PdMg2Sr [Cmcm, orthorhombic] was studied in HSE06, where its density of states N(E) averaged over approximately EF ± 0.2 eV equals 0.484 states/eV per atom.